Q: What does DD-PBE0 on HSE06 geometries give for the complex formed by a Ga vacancy and a B substitutional on Ga in As1 Ga1 (charge -1, spin 1, about Cs symmetry, nucleus: As with 4 Ga at 2.45 to 2.48 Å, 7.9 Å from the atom with the most spin, mean of 2 alike) (remark: the isotropic part lacks core polarization)?
A: The isotropic ⁷⁵As hyperfine coupling a is 6.73 MHz and the axial ⁷⁵As hyperfine coupling b (A∥ = a + 2b) is 8.17 MHz.